DFT results

| crystal | space group | case | theory | remark | substitution energy E_sub [eV] |
|---|---|---|---|---|---|
| PtNiSi | No. 129 | substitutional In on the Si site, 1-in-8 replacement | r2SCAN+SOC | - | 1.6 |
| Y2Ni4GeSb3 | P-4m2 | Bi substituting for Sb (4-fold site), 1 in 12 | HSE06 hybrid DFT | - | 1.0 |
| MnFeBr4 | R-3m | S substituting for Br (next to 3 Mn), 1 in 16 | r2SCAN meta-GGA | doubtful: it includes the strain energy of another functional's geometry | 1.2 |
| BaPt₂Cd₄ | No. 136 | substitutional Li on the Cd site, 1-in-16 replacement | DFT-LDA | doubtful: it includes the strain energy of another functional's geometry | -0.1 |